Computed values

Task: estimate the HSE06 ΔSCF on r²SCAN geometries result for an In atom (with a share of the trapped electrons; neighbours O at 2.14, 2.16, 2.17 and 2.18 Å; nearest metal In at 3.05 Å; 5.47 Å from the defect) at interstitial H (charge -1; as a hydroxyl; nearest metals In at 2.6 Å, In at 2.7 Å, In at 2.7 Å, In at 3.0 Å and In at 3.1 Å) in In-Zn-O in the amorphous phase (In:Zn at. ratio 5:1) (remark: not checked against measurements; a learned potential made the glass; it may ionize in a larger cell; metals trap two of the electrons, and in HSE06 such forms are almost never as stable as charge +1; includes a lasting rearrangement of the glass; without the cell's charged background, about 0.2 eV higher per unit of positive charge).
Answer: In 3d chemical shift in binding energy, referenced to the average of all In sites in the defect-free film -0.54 eV